At the DFT-PBEsol level, a neutral oxygen monovacancy (VO) (4-fold site) in rhombohedral Bi₂InFeO₆ (space group R3) (cell size N_atoms = 30) shows a total magnetic moment per cell of 15 μB and a highest spin moment of any atom of 3.918 μB.
At the N12 level, Li substituting for Ge in orthorhombic CuGeO3 (space group Pmma) (1 in 6) (remark: not the ground state) shows a total magnetic moment per cell of 5.015 μB and a highest spin moment of any atom of 0.540 μB.